Computed values

* unsupported 6-cation-layer slab model of the rutile (P42/mnm) SnO2 (110) surface, 2×1 cell, bare, doped with 2 N for O and 1 O vacancy per 43 Å² cell, dopants in the outermost cation layer: PBEsol on r2SCAN+rVV10 geometries (remark: not checked against measurements) energy of solution of nitrogen from NH3, releasing H2O 1.537 eV per N, ΔE_vac(doped) − ΔE_vac(undoped) with ΔE_vac taken as dopant-side face minus far face -0.46 eV
* slab model of the monoclinic Hf0.5Zr0.5O2 (001) surface (P21/c, free-standing, 6 cation layers), Hf and Zr in alternate planes, 2×1 cell, bare, doped with 2 N for O and 1 O vacancy per 53 Å² cell, dopants in the second cation layer at the face with the lower vacuum level before doping: PBEsol on r2SCAN+rVV10 geometries (remark: not checked against measurements) energy of solution of nitrogen from NH3, releasing H2O 2.891 eV per N, doping-induced shift in the vacuum-level offset (high-E_vac side minus low-E_vac side, as assigned before doping) -0.13 eV